* ZnBe3O4 [I-42m, tetragonal]: evGW0 computed band gap 7.92 eV
* GdTeBr [Pnma, orthorhombic]: HSE06 computed band gap 2.77 eV
* Sc5Hf5C2N8 [Cmmm, orthorhombic]: r²SCAN computed band gap 0.00 eV
* CaCoAlO4 [Pnma]: HSE06 computed band gap 3.91 eV
* ordered Hg0.25Zn0.75O [P2_1, monoclinic]: r2SCAN+rVV10 computed band gap 0.09 eV
* Na2Ta3B8 [R-3m, rhombohedral]: r²SCAN computed band gap 0.00 eV
* Rh2(SO4)3 [R-3, rhombohedral]: HSE06 computed band gap 3.66 eV
* TeSe2 [P-3m1]: r2SCAN+rVV10 computed band gap 0.15 eV
* Sr2Sb2O7 [Fd-3m, cubic]: r2SCAN+rVV10 computed band gap 0.00 eV [measured: Sr2Sb2O7 (weberite, Imma): band gap 4.0 eV]
* Na3TlLa4Se8 [R-3m, rhombohedral]: r²SCAN computed band gap 1.66 eV
* CsRb3Cd4Cl12 [Im-3, cubic]: HSE06 computed band gap 3.45 eV
* Tm3Bi13O24 [P1, triclinic]: r²SCAN (remark: 4f levels left out) computed band gap 2.84 eV
* Y3ScO6 [R3, rhombohedral]: r²SCAN computed band gap 5.15 eV
* Al2Se3 [Imm2, orthorhombic]: HSE06 computed band gap 2.46 eV [measured: Al2Se3 (defect wurtzite, P63mc): band gap 3.1 eV (300 K)]
* RbZr2Ir3Pt2Al2As2 [P-3m1, trigonal]: r²SCAN computed band gap 0.00 eV
* BeCN2 [I-42d, tetragonal]: HSE06 computed band gap 5.80 eV